First-principles data

Calculations on Sr2Ir3PdGa4 (P-4m2, tetragonal) with r2SCAN meta-GGA yield an absorption cross section per unit volume of a small sphere in water from 400 to 700 nm of 18 μm²/μm³ and an absorption cross section per unit volume of a small sphere in water from 700 to 1350 nm of 5.0 μm²/μm³.
Calculations on C36 ThMg2 with r2SCAN meta-GGA yield an electronic density of states N(E_F) with SO coupling of 0.87 per eV per atom.
With r2SCAN meta-GGA, we obtain for Sr8In2Si (Immm, orthorhombic) a magnetic moment on the silicon atom of -0.06 μB.
Calculations on KTlPdBr4 (Pmmm, orthorhombic) with r²SCAN+rVV10 yield an average volume per atom of 33.0 A^3/atom.
Calculations on FePt2 (Cmcm, orthorhombic) with r2SCAN meta-GGA yield an electron occupation of the 3d subshell per iron atom of 6.4, a mean energy of the filled iron 3d states measured from the Fermi level of -3.70 eV, an electron occupation of the 5d subshell per platinum atom of 9.0 and a mean energy of the filled platinum 5d states measured from the Fermi level of -3.57 eV.
Calculations on CaCoTeO5 (C2/c, monoclinic) with r²SCAN+U yield a T_N of 23 K, a mean-field critical temperature of 32 K, a Curie–Weiss temperature of -32 K, an energy width of the spin-wave spectrum of 5.5 meV, a max. magnon speed of 3.2 km/s and a lowest spin-wave speed c_min of 1.4 km/s.
Calculations on Ba3LaBi2O9 (P-3m1, trigonal) with r2SCAN meta-GGA yield a L* (CIELAB colour) of 49, an a* value of -8, a color parameter b* of 4 and a metric chroma C*_ab of 9.
With r2SCAN meta-GGA, we obtain for NdFe2Si2 (I4/mmm, tetragonal) an absorption cross section per unit volume of a small sphere in water from 400 to 700 nm of 16 μm²/μm³ and an absorption cross section per unit volume of a small sphere in water from 700 to 1350 nm of 7.2 μm²/μm³.
Calculations on SmPtSn (P-62m, hexagonal) with r2SCAN meta-GGA yield an average volume of samarium atoms by Bader partitioning of 18.2 Å³, an average volume of platinum atoms by Bader partitioning of 26.4 Å³ and an average volume of tin atoms by Bader partitioning of 22.6 Å³.
With r²SCAN+U, we obtain for Sr2YCu2MnO7 (Ima2) an average volume per atom of 13.0 A^3/atom.
Calculations on Sc4Rh2PdCu (R-3m, rhombohedral) with r2SCAN meta-GGA yield an elastic tensor component C11 of 190 GPa, an elastic tensor component C12 of 98.5 GPa, an elastic tensor component C13 of 94.8 GPa, an elastic tensor component C33 of 193 GPa, an elastic tensor component C44 of 41.0 GPa and an elastic tensor component C14 of -6.0 GPa.
Calculations on 193Ir Mössbauer spectroscopy of Bi2MnIrO8 (Cmmm, orthorhombic) with r2SCAN meta-GGA yield a δ(Ir) relative to metallic Ir of -0.26 mm/s.
With r2SCAN meta-GGA, we obtain for Hf4PdPt (P4/mmm) an elastic tensor component C11 of 251 GPa, an elastic tensor component C12 of 100 GPa, an elastic tensor component C13 of 126 GPa, an elastic tensor component C33 of 171 GPa, an elastic tensor component C44 of 78.5 GPa and an elastic tensor component C66 of 68.0 GPa.
Calculations on ErPdCu4 (F-43m, cubic) with r2SCAN meta-GGA yield an electronic density of states at the Fermi level N(E_F) of 0.62 per eV per atom.
With r²SCAN+U, we obtain for CsKUF6 (P312, trigonal) a magnetic moment on the uranium atom of 1.66 μB.
With r²SCAN+rVV10, we obtain for In2AsP (I-42d, tetragonal) an average volume of indium atoms by Bader partitioning of 22.4 Å³, an average volume of arsenic atoms by Bader partitioning of 32.4 Å³ and an average volume of phosphorus atoms by Bader partitioning of 29.9 Å³.